Computed values

| Formula | Symmetry | Case | Method | Remark | ¹³C Fermi contact term a [MHz] | b(¹³C) (where A∥ = a + 2b) [MHz] | Voronoi atomic spin population ρ [electrons] |
|---|---|---|---|---|---|---|---|
| 4H-SiC | P63mc | Mg on Si's site next to Sc on Si's site, 4H polytype, charge 0, spin 3/2, on the hexagonal site of Si and the quasi-cubic site of Si, about Cs symmetry, nucleus: C with 3 Si at 1.85 to 1.86 Å and 1 Mg at 2.11 Å, 3.29 Å from the atom with the most spin, mean of 2 alike | DD-PBE0 on HSE06 geometries | the ground state is unsure | 10.0 | 12.3 | 0.393 |